Simulation summary

Calculations on Ti2GaN (space group P63/mmc) (+1.5% uniaxial strain along [0001]) with HSE yield a calculated band gap of 0.00 eV. With HSE, we obtain for AgHF2 (space group P63/mmc, No. 194) (+0.8% biaxial strain in the (0001) plane) a calculated band gap of 3.73 eV. Calculations on Na2TlNbO4 (space group I-42m) (+1% biaxial strain in the (110) plane) with HSE yield a calculated band gap of 4.55 eV. Calculations on Ag2CuRbSe2 (space group C2/m, No. 12) with GGA-PBEsol yield a calculated band gap of 1.40 eV. Calculations on half-Heusler BiNiY with r²SCAN yield a calculated band gap of 0.29 eV. With r²SCAN, we obtain for GdCuO2 (space group P63/mmc) a calculated band gap of 2.79 eV. Calculations on C6H5ClN2 (space group P-1, No. 2) with DD-RSH-CAM yield a calculated band gap of 5.37 eV. With HSE06+D3, we obtain for AlGa3Te3Se (space group Cm) (+1% biaxial strain in the (001) plane) a calculated band gap of 1.31 eV. Calculations on TaZrK2S6 (space group Fm-3m, No. 225) with HSE yield a calculated band gap of 0.00 eV. With AM05, we obtain for Cd8GaSi (space group P1) a calculated band gap of 0.00 eV. Calculations on AuKRbP (space group P21/m, No. 11) with TPSSh yield a calculated band gap of 1.46 eV. With WC, we obtain for Al3W (space group I4/mmm, No. 139) a calculated band gap of 0.00 eV.